Simulation summary

Formula  Space group  System  Functional  Result  measured
InMn3C  #221  magnetic ordering: ferromagnetic  r2SCAN  magnetization M 1.7 μ_B/atom  -
Pb3Ge3WO12  #146  -  PBEsol  lattice parameter a 11.41 Å; lattice constant c 8.644 Å; calculated density 6.213 g/cm³; average distance from each atom to its closest neighbor 1.858 Å; shortest Pb nearest-neighbour distance 2.373 Å; largest Pb–ligand distance in the first coordination shell 2.439 Å  -
Sn4S5Se2Te  Cm  +0.75% biaxial strain in the (001) plane  LDA  average DOS within approximately ±0.4 eV of the Fermi level 0.154 states/eV per atom; strain energy 0.658 meV per atom; average in-plane stress (tensile positive) 0.653 GPa  -
Ta3Zr2C5  #166  -3.6% biaxial strain parallel to (0001)  PBEsol  lattice parameter a 3.085 Å; lattice constant c 40.25 Å; calculated density 11.79 g/cm³; average distance from each atom to its closest neighbor 2.214 Å; shortest Ta nearest-neighbour distance 2.187 Å; largest Ta–ligand distance in the first coordination shell 2.208 Å  -
Zn3CdSe2Te2  #6  +1.2% biaxial strain parallel to (001)  PBEsol  strain energy 1.974 meV per atom; average in-plane stress (tensile positive) 1.103 GPa  -
PbTiO4  Cmmm  -  LDA  bulk modulus B_0 194 GPa  -
wurtzite aluminium arsenide  -  +1.5% uniaxial deformation along [1-100], cell otherwise fixed  LDA  calculated lowest direct band-gap energy E_dir 1.570 eV  unstrained AlAs (phase not stated): smallest direct gap 3.13 eV (4 K)
TaTiSi4  #22  -  PBE  average volume per atom 14 Å³/atom  -